Simulation summary

With r2SCAN + Boltzmann transport with a constant mean free path, we obtain for SrGa2 (strontium digallide) (P6/mmm) (r2SCAN-relaxed structure) (remark: this method missed its lab check; the mean Hall coefficient's sign depends on the scattering that is assumed; the bands' parts of the mean Hall coefficient nearly cancel, so unequal scattering could change even its sign; so anisotropic that a polycrystal's value can lie far from the mean) an ordinary Hall coefficient R0 at 295 K in a weak field parallel to a (negative for electron-like carriers) of -5.16 ×10⁻¹⁰ m³/C, a 295 K low-field ordinary Hall coefficient (B along c, electrons negative, holes positive) of 10.5 ×10⁻¹⁰ m³/C and a direction-averaged ordinary low-field Hall coefficient RH at 295 K (negative for electrons) of 0.064 ×10⁻¹⁰ m³/C.
Calculations on the gas-phase reaction Ag(hfac)(C2H4) → Ag(hfac) + C2H4 (hfac: hexafluoroacetylacetonato) with PBE0-D3(BJ) yield a R(Ag-C_LG) in the reactant, LG = leaving group of 2.202 Å, a cumulative Wiberg-Mayer bond order of the leaving ligand to the remaining fragment of 0.65, a sum of Bader atomic charges over the leaving ligand in the reactant of 0.10 e and an electronic bond dissociation energy without fragment relaxation of 140 kJ mol⁻¹.